Compound	Symmetry	Functional	Result
ZrSn2	Fddd	r2SCAN+rVV10	crystallographic density Dx 8.08 g/cm^3; formation energy with respect to competing phases -78 meV atom⁻¹; cohesive energy of the solid 4.80 eV/atom; N(EF) 0.33 per eV per atom
α-TiNBr	Pmmn	r2SCAN+rVV10	crystallographic density Dx 4.31 g/cm^3; cohesive energy of the solid 5.37 eV/atom